Simulation summary

Task: estimate the r2SCAN meta-GGA result for inverse perovskite GeOSr3 (No. 62).
Answer: hole mass (harmonic mean over directions) 0.194 m_e

Task: estimate the HSE06 hybrid DFT result for Na2ZnTiSSe3 (Cm) (remark: doubtful).
Answer: hole mass (harmonic mean over directions) 0.938 m_e

Task: estimate the mTASK result for BeS2Zn (No. 8).
Answer: hole mass (harmonic mean over directions) 0.520 m_e

Q: What does mTASK give for GaAl2B2N5 (Imm2) (remark: doubtful)?
A: The hole mass (harmonic mean over directions) is 0.669 m_e.